Calculations on GeTa2C2Sn [P3m1] (-1% biaxial strain in the (0001) plane) with MACE-MPA-0 (machine-learned potential) yield a volume of 16.6 Å³ per atom. With rVV10, we obtain for GeSb2S4 [R-3m] an E_f of -0.12 eV atom⁻¹. Calculations on InAgP2O6 [C2] with LDA (remark: doubtful: it includes the strain energy of another functional's geometry) yield an E_f of -1.73 eV atom⁻¹. Calculations on ordered W0.5Mo0.5O3 [P4mm] with PBE yield an E_f of -2.03 eV atom⁻¹.